At the rev-vdW-DF2 level, CH₂CCH on Rh(100) shows a closest C(ads)–Rh(surf) contact of 2.04 Å, a d_max(C-H) within the adsorbate of 1.10 Å and a length of the C–C bond in the adsorbed state of 1.42 Å.